Simulation summary

* α-quartz SiO2, (B(Si)–S(O)) defect complex, charge +2, C1 symmetry, local vibrational mode: the highest of 2: RPBE at r2SCAN's lattice (remark: its lab check passed, but had no case like this) harmonic wavenumber 1445 cm-1
* gaseous GeOBr, name: bromooxogermanium: ωB97X-D3(BJ) harmonic wavenumber (mode 1 of 3 in ascending order) 140 cm-1, harmonic wavenumber (mode 2 of 3 in ascending order) 291 cm-1, harmonic wavenumber (mode 3 of 3 in ascending order) 865 cm-1
* AlN(10-10), with one NH2 on each top Al and one H on each top N, band of the twist of NH2 bonded to Al and Hf (mixed with the bend of NH bonded to three Al; wag of NH2 bonded to Al and Hf; one mode per cell) at the reacting site after the step N-H* + HfCl4 → N-HfCl3* + HCl, 0.9 nm² cell: HSE06-D3(BJ) (remark: the product may have lower forms) harmonic wavenumber 872 cm-1
* B4 ZnO, (N(O)–V(O)) defect complex, charge -1, Cs symmetry, local vibrational mode: the 3rd highest of 3, mainly a stretch of Zn-N: RPBE at r2SCAN's lattice (remark: its lab check passed, but had no case like this; may lie within the host's longitudinal optical band) harmonic wavenumber 602 cm-1
* H-terminated Si(110) (apart from the reaction site), band of the antisymmetric deformation of CH3 bonded to Si (2 modes per cell) at the reacting site before the step SiH2CH3* → SiH* + CH4(g) (at two bonded surface atoms (Si-SiH2CH3 and Si-H)), 1.3 nm² cell: r2SCAN+rVV10 harmonic wavenumber (intensity-weighted mean) 1443 cm-1, harmonic wavenumber with D in place of H 1041 cm-1
* α-Al2O3 [R-3c], C on Al's site next to a vacancy of Al, charge -2, C3 symmetry, local vibrational mode: the highest of 2, 2-fold degenerate: HSE06 at r2SCAN's lattice (remark: its lab check passed, but had no case like this) harmonic wavenumber 1516 cm-1
* β-phase Si3N4 (0001) surface with areal densities of 6.0 NH2/nm² and 6.0 NH/nm², band of the Si-N stretch of NH2 bonded to Si (mixed with the motion of the slab's own bonds; rock of NH2 bonded to Si; one mode per cell) at the reacting site after the step N-MoF5* + N2H4 → N-MoF4(NHNH2)* + HF (earlier: MoF6 binds at N-H and loses F as HF; one surface proton had also moved), 1.5 nm² cell: r2SCAN+rVV10 (remark: such values missed their lab check in r2SCAN+rVV10; the product may have lower forms) harmonic wavenumber 900 cm-1, harmonic wavenumber with D in place of H 845 cm-1
* m-HfO2, (C(O)–Si(Hf)) defect complex, charge +2, at a 3-fold site of O, C1 symmetry, local vibrational mode: the highest of 2: PBEsol at r2SCAN's lattice (remark: its lab check passed, but had no case like this) harmonic wavenumber 1022 cm-1